Computed values

When anatase-type TiO₂ with Ti-site co-doping by 1 Y and 1 P per 16 formula units (fully optimized lattice, most stable atomic arrangement found) is calculated with HSE06 on r²SCAN+rVV10 geometries (remark: the same calculation in r2SCAN+rVV10 missed its lab check; the rutile cell can't hold a distortion that may lower it; these methods wrongly put other TiO2 phases below rutile), the ΔE_tot w.r.t. the rutile-type phase is -89.1 meV per formula unit.
We ran DFT-PBEsol on anatase-type TiO₂ with Ti-site co-doping by 1 Sr and 2 Ta per 16 formula units (fully optimized lattice, most stable atomic arrangement found) (remark: the same calculation in r2SCAN+rVV10 missed its lab check; the rutile cell can't hold a distortion that may lower it; these methods wrongly put other TiO2 phases below rutile) and found that its ΔE_tot w.r.t. the rutile-type phase is -65.1 meV per formula unit.